amorphous Si36F8O68 representing fluorosilicate glass (SiOF) with 7 at.% F, reaction Si-F + HF → Si-F + HF of one molecule with one Si-F bond, at one 1.59 Å bond picked for a low product, with the attacked Si bonded to 1 F and 3 O, and the leaving F to 1 Si, with the molecule beside it, before it reacts by r²SCAN+rVV10 (remark: the glass is a bond-switching model) => leaving-group distance d(Si–F_lg) at the attacked Si 1.62 Å, distance of the molecule's fluorine atom from the attacked silicon atom 4.20 Å, separation of the migrating hydrogen from the molecule-derived fluorine 0.94 Å, interatomic distance between the departing F and the migrating H 1.66 Å